We ran r2SCAN+D3(BJ)-ATM on RbBrF6 (space group R-3m) (-1.5% biaxial strain in the (10-10) plane) and found that its strain-induced change in total energy is 1.009 meV/atom and its mean biaxial stress (tension positive) is -0.693 GPa.

We ran PET-OMat-S (machine-learned potential) on GaAl6P4As3 (space group R3m) (-2% biaxial strain in the (11-20) plane) and found that its strain-induced change in total energy is 8.966 meV/atom and its mean biaxial stress (tension positive) is -3.263 GPa.